Calculated properties

compound & system & method & ⁶⁹Ga quadrupole coupling constant [MHz] & spin density integrated over the atom's Voronoi cell [electrons] \\
\hline
wurtzite gallium(III) nitride & $\mathrm{Fe_{Ga}}$-$\mathrm{Li_{i}}$, charge 0, spin 2, about Cs symmetry, nucleus: Ga with 4 N at 1.91 to 1.96 Å, 3.15 Å from the atom with the most spin, mean of 2 alike & PBEsol on HSE06 geometries & -7.47 & 0.011 \\